According to transition-state theory on HSE06-D3(BJ)//r2SCAN+rVV10, the etch step (*NH)(*O)2SiF + CH3F(g) → (*NH)(*O)SiF2 + *OCH3 (CH3F breaking the Si-O back bond; NH in place of one of the site's O neighbours) on α-cristobalite SiO2(101) with 4.9 single silanols per nm² (1.63 nm² cell) (remark: r2SCAN+rVV10 missed its lab check on barriers) has a log10 of the reaction rate per free site in s⁻¹ from the gas phase at 1 Torr and 25 °C of -52.1, a log10 of the reaction rate per free site in s⁻¹ from the gas phase at 1 Torr and 250 °C of -29.2, a log10 of the reaction rate per free site in s⁻¹ from the gas phase at 1 Torr and 600 °C of -16.8, a log10 of the forward rate constant (s⁻¹) at 25 °C, starting from the adsorbed reactant of -48.2, a log10 of the forward rate constant (s⁻¹) at 250 °C, starting from the adsorbed reactant of -22.8 and a log10 of the forward rate constant (s⁻¹) at 600 °C, starting from the adsorbed reactant of -9.3.

At the transition-state theory on HSE06-D3(BJ)//r2SCAN+rVV10 level, the etch step (*Ge)(*Si)(*SiCl)SiCl + HCl(g) → (*Ge)(*Si)SiCl2 + *SiHCl (HCl breaking the Si-Si dimer bond; Ge in place of one of the site's Si neighbours) on Si(100)-(2×1), with one Cl on each dimer atom (1.18 nm² cell) (remark: r2SCAN+rVV10 missed its lab check on barriers; a lower path may exist) shows a log10 of the reaction rate per free site (s⁻¹) from the gas at 1 Torr and 25 °C of -25.4, a log10 of the reaction rate per free site (s⁻¹) from the gas at 1 Torr and 250 °C of -13.4, a log10 of the reaction rate per free site (s⁻¹) from the gas at 1 Torr and 600 °C of -6.9, a base-10 logarithm of the forward rate constant in s⁻¹ at 25 °C, with the adsorbed state as the initial state of -19.4 and a base-10 logarithm of the forward rate constant in s⁻¹ at 250 °C, with the adsorbed state as the initial state of -6.6.